Formula & Case & Method & Remark & d_min(O–Al) [Å] & Longest O–Al bond length [Å] & H···acceptor distance of the hydrogen bond accepted from O [Å] \\
\hline
a-Al₂O₃ (7.2 OH/nm²) & surface O atom (bonded to 3 Al; accepting an H bond from O; 3.0 Å below the adsorbate-free surface's top heavy atom) beside intact adsorbed BF3, adsorption density 0.90 nm⁻² & r2SCAN+rVV10 & one small patch, and a learned potential made the glass; the surface is metastable, as it has a lower form; a bond of the surface opens & 1.77 & 1.91 & 1.67 \\